{"formula": "trigonal Ta₂Ru", "sg": "P3̄m1", "case": "Au_Ru, sublattice concentration 1/12", "xc": "r2SCAN meta-GGA", "D(E) averaged from about 0.4 eV below to about 0.4 eV above EF [states/eV per atom]": 0.503}
{"formula": "monoclinic SrAg₄Ge₂", "sg": "P2/m", "case": "Agᵢ[0], 28-atom supercell", "xc": "DFT (PBEsol)", "D(E) averaged from about 0.4 eV below to about 0.4 eV above EF [states/eV per atom]": 0.319}
{"formula": "cubic NbMnIrAl", "sg": "F4̄3m", "case": "Ga_Al, 25% Ga-doped", "xc": "rSCAN", "remark": "doubtful: the average over energy may be far from the value at the Fermi level itself, and can even change the other way", "D(E) averaged from about 0.4 eV below to about 0.4 eV above EF [states/eV per atom]": 0.134}
{"formula": "monoclinic Sr₂Cr₃As₂O₂", "sg": "C2", "case": "Si_As, sublattice concentration 1/8", "xc": "HSE06 hybrid DFT", "D(E) averaged from about 0.4 eV below to about 0.4 eV above EF [states/eV per atom]": 0.204, "DOS spin polarization near EF [%]": 21.09, "total spin moment ms of the cell [μB]": 12.78, "largest atomic spin magnetic moment [μB]": 3.436}
{"formula": "cubic MgSc₂Ir", "sg": "Fm3̄m", "case": "Hf_Sc, sublattice concentration 1/16", "xc": "DFT-LDA", "D(E) averaged from about 0.4 eV below to about 0.4 eV above EF [states/eV per atom]": 0.672}
{"formula": "trigonal TaNb₅C₆", "sg": "P3̄m1", "xc": "HSE06 hybrid DFT", "D(E) averaged from about 0.4 eV below to about 0.4 eV above EF [states/eV per atom]": 0.283}
{"formula": "Ba4CaSn3O12", "sg": "Im-3m", "case": "neutral Ca-on-Sn antisite, 40-atom cell", "xc": "HSE06 hybrid DFT", "D(E) averaged from about 0.4 eV below to about 0.4 eV above EF [states/eV per atom]": 0.659}
{"formula": "hexagonal SrCaPd₄In₂", "sg": "P6̄m2", "case": "v_Pd[0] (11-fold site), 32-atom supercell", "xc": "HSE06 hybrid DFT", "D(E) averaged from about 0.4 eV below to about 0.4 eV above EF [states/eV per atom]": 0.402}